Calculated properties

We ran PET-OMat-S (machine-learned potential) on Pt5Ni4Co (space group P4/mmm) (+3.6% shear strain between [110] and [001]) and found that its strain energy is 6.014 meV/atom and its τ is 4.024 GPa. When GaTa$_{2}$C MAX phase (ε_[1$\bar{1}$00] = +2.25%, uniaxial) is calculated with MACE-MPA-0 (machine-learned potential), the strain energy is 5.924 meV/atom and the uniaxial stress (+ tensile, − compressive) is 5.860 GPa. We ran MACE-MPA-0 (machine-learned potential) on Cs2RbAsF6 (space group Fm-3m) (+2.4% biaxial strain in the (110) plane, other dimensions held) and found that its strain energy is 4.693 meV/atom and its average in-plane stress (tensile positive) is 1.290 GPa. When zinc-blende HgSe (strained +1.2% in shear between [110] and [001]) is calculated with MACE-MPA-0+D3(BJ) (machine-learned potential), the strain energy is 0.243 meV/atom and the τ is 0.215 GPa. We ran DFT-r2SCAN on Cd4Zn2S3Te3 (space group Cm) (-0.5% biaxial strain in the (001) plane) and found that its strain energy is 0.543 meV/atom and its average in-plane stress (tensile positive) is -0.498 GPa. When Cd2Sn2PSb3 (space group C2) (-1.2% biaxial strain in the (001) plane) is calculated with SOGGA, the strain energy is 2.177 meV/atom and the average in-plane stress (tensile positive) is -0.876 GPa. When orthorhombic AuSi$_{2}$ (space group Pbca, no. 61) (strained +4.5% in shear between [100] and [001]) is calculated with DFT-r2SCAN, the strain energy is 6.201 meV/atom and the τ is 2.506 GPa. We ran DFT-PBEsol on monoclinic AlIn$_{5}$P$_{4}$Sb$_{2}$ (space group Cm, no. 8) (ε_[010] = -0.5%, uniaxial) and found that its strain energy is 0.174 meV/atom and its uniaxial stress (+ tensile, − compressive) is -0.398 GPa. We ran PET-OMat-S (machine-learned potential) on hexagonal Zr$_{3}$Hf$_{3}$GeSi$_{2}$ (space group P$\bar{6}$2m, no. 189) (+1.5% isotropic strain within the (11$\bar{2}$0) plane) and found that its strain energy is 5.082 meV/atom and its average in-plane stress (tensile positive) is 2.710 GPa. We ran MACE-MPA-0 (machine-learned potential) on tetragonal Mn$_{2}$BaAs$_{2}$ (space group I4/mmm, no. 139) (+2% biaxial strain in (100), no Poisson relaxation) and found that its strain energy is 6.796 meV/atom and its average in-plane stress (tensile positive) is 2.429 GPa. When monoclinic PtHf$_{2}$Se$_{3}$Te$_{3}$ (space group Cm, no. 8) (ε_[100] = +0.8%, uniaxial) is calculated with rev-vdW-DF2, the strain energy is 0.119 meV/atom and the uniaxial stress (+ tensile, − compressive) is 0.215 GPa. We ran DFT-HSE06 on HfO2 (space group P42/nmc) (+1.6% uniaxial strain along [110], other dimensions held) (remark: doubtful: two programs disagree under PBEsol) and found that its strain energy is 4.216 meV/atom. We ran PET-OMAD-S (machine-learned potential) on tetragonal Pb$_{4}$MgSSe$_{4}$ (space group I4/m, no. 87) (+1% isotropic strain within the (001) plane) and found that its strain energy is 2.158 meV/atom and its average in-plane stress (tensile positive) is 1.266 GPa. When tetragonal NiPt$_{6}$Fe (space group P4/mmm, no. 123) (-2% isotropic strain within the (001) plane) is calculated with SevenNet-l3i5 (machine-learned potential), the strain energy is 10.82 meV/atom and the average in-plane stress (tensile positive) is -6.319 GPa. When orthorhombic Sc$_{6}$Lu$_{2}$SbAs$_{7}$ (space group Imm2, no. 44) (ε = +2% along [010], all other strain components zero) is calculated with DFT-r2SCAN, the strain energy is 4.369 meV/atom and the uniaxial stress (+ tensile, − compressive) is 3.325 GPa. When tetragonal Nb$_{2}$TiSi$_{2}$ (space group P4/mbm, no. 127) (-1.5% isotropic strain within the (001) plane) is calculated with PET-OMat-S (machine-learned potential), the strain energy is 7.381 meV/atom and the average in-plane stress (tensile positive) is -5.094 GPa.